Computed values

Mg2Pt (I4/mcm), (101) surface plane, 18.9 Å slab by rMS-RPBEl → theoretical energy gap 0.0 eV
half-Heusler LiGaSi, (110) surface plane, 4.1 Å slab by HISS → theoretical energy gap 0.4 eV
FeRh2Al3 (P4/mmm) by PBEsol+DMFT → maximum PM-phase persistent d-shell moment 0.408 Bohr magnetons, largest unscreened (instantaneous) d-shell local moment 1.662 Bohr magnetons, quasiparticle mass renormalization 1.437
LiCu3MnSe4 (P-43m) by r2SCAN → DOS within ~0.4 eV of EF 0.496 states/eV per atom, degree of spin polarisation around EF 60.33 %, highest spin magnetic moment among all atomic sites 3.758 Bohr magnetons
Sr2CaPt7Al2 (R-3m), Pb substituting for Al, 12.5% Pb by r2SCAN → a-axis length 5.608 Å, c-axis lattice parameter 25.38 Å, mean dopant-site bond length (CN = 6) 2.678 Å, change in cell volume per atom 1.471 %
TlGeVCl6 (P312), Cd(Tl), x_Cd = 25% by N12 → total spin moment ms of the cell 9.001 Bohr magnetons, highest spin magnetic moment among all atomic sites 2.092 Bohr magnetons
AgNCO (R-3), Ge(C), x_Ge = 8.33% by HSE06 (remark: doubtful: two programs disagree under PBEsol) → a-axis length 16.19 Å, avg. dopant–NN distance 1.768 Å, change in cell volume per atom 0.879 %
TaIrSi (Pnma), (110) surface plane, 9.7 Å slab by v2-sregTM → work function φ 4.5 eV